NdMo6Se8 [R-3]
functional: r²SCAN+rVV10
highest plasma frequency: 1.77 eV
ratio of the highest to the middle plasma frequency: 1.95